Ti [Im-3m] | SCAN | average DOS within approximately ±0.2 eV of the Fermi level: 2.177 states/eV per atom | mean Fermi velocity ⟨vF⟩: 3.064 10⁵ m/s